Na$_2$USnTe$_4$ (P2/m, monoclinic) was studied in r2SCAN+rVV10, where its hole effective mass along the c axis equals 0.23 mₑ, its b-axis hole effective mass equals 0.88 mₑ and its hole effective mass along a* equals 1.5 mₑ.
MgHf$_3$Ru$_4$ (P4/mmm, tetragonal) was studied in r²SCAN, where its avg. Bader charge (Mg) equals 1.57 e, its avg. Bader charge (Hf) equals 1.55 e and its avg. Bader charge (Ru) equals -1.56 e.
Within r²SCAN, Y2PtAl6Ge4 (R-3m) is found to have a Fermi-level DOS projected onto Y 4d orbitals (per eV per Y atom) of 0.44, a Fermi-level DOS projected onto Pt 5d orbitals (per eV per Pt atom) of 0.070, a Fermi-level DOS projected onto Al 3p orbitals (per eV per Al atom) of 0.12, a Fermi-level DOS projected onto Ge 4s orbitals (per eV per Ge atom) of 0.019 and a Fermi-level DOS projected onto Ge 4p orbitals (per eV per Ge atom) of 0.10.
Gd$_3$Si$_2$O$_8$Br (Ima2, orthorhombic) was studied in r²SCAN, where its heat of formation equals -3.39 eV atom⁻¹.
K3Cd2Cl7 (I4/mmm) was studied in r2SCAN+rVV10, where its K 3p electron count per atom (filled states) equals 6.0, its occupied K 3p band centre relative to the VBM equals -11.77 eV, its Cd 4d electron count per atom (filled states) equals 10, its occupied Cd 4d band centre relative to the VBM equals -6.65 eV, its Cl 3p electron count per atom (filled states) equals 5.7 and its occupied Cl 3p band centre relative to the VBM equals -1.27 eV.
Within r²SCAN, Sr$_2$Pd$_3$ZnSn$_4$ (P$\bar{4}$m2, tetragonal) is found to have an absolute value of the nuclear quadrupole coupling constant of zinc of 3.28 MHz and a highest nuclear quadrupole resonance frequency of zinc of 0.984 MHz.
Sc6Ni2Rh (Immm) was studied in r²SCAN, where its width of the hyperbolic region equals 0.00 eV and its average interband contribution to Im(ε) in the 800–2500 nm range equals 34.
Within r2SCAN+U, NiWO(PO$_4$)$_2$ (Pnma, orthorhombic) is found to have a ratio of bulk to shear moduli (K/G) of 1.27, a longitudinal speed of sound of 4.43 km s⁻¹, a transverse elastic wave velocity v$_t$ of 2.75 km s⁻¹, an average speed of sound of 3.03 km s⁻¹, a Debye temperature of 381 K and a lower limit of lattice thermal conductivity of 0.99 W/(m·K).
sodium gallium amide (NaGa(NH$_2$)$_4$) (P2$_1$/c, monoclinic) was studied in r2SCAN+rVV10, where its absolute value of the nuclear quadrupole coupling constant of gallium equals 8.71 MHz and its highest nuclear quadrupole resonance frequency of gallium equals 4.49 MHz.
CaAuIn4 (Cmcm) was studied in r²SCAN, where its σ$_{abs}$/V for a small spherical nanoparticle in water at λ = 400–700 nm equals 11 μm²/μm³ and its σ$_{abs}$/V for a small spherical nanoparticle in water at λ = 700–1350 nm equals 3.2 μm²/μm³.
Within r²SCAN, TaMn$_4$Ir (F$\bar{4}$3m, cubic) is found to have a Fermi-level DOS projected onto Ta 5d orbitals (per eV per Ta atom) of 0.39, a Fermi-level DOS projected onto Mn 3d orbitals (per eV per Mn atom) of 0.63 and a Fermi-level DOS projected onto Ir 5d orbitals (per eV per Ir atom) of 0.40.
Within r2SCAN+rVV10, Ag$_3$Bi$_3$MnSe$_8$ (R$\bar{3}$m, rhombohedral) is found to have a μ_0M_s of 0.10 T and a degree of spin polarisation at the Fermi energy of 54 %.